First-principles data

r²SCAN gives the (0001) face of rhombohedral Li₂Cu₃Zn (No. 166) a DFT-r2SCAN adsorption energy of atomic hydrogen of -0.40 eV, a DFT-r2SCAN adsorption energy of atomic sulfur of -2.11 eV and a r2SCAN-calculated ΔΔE_ads(H − S) of 1.71 eV.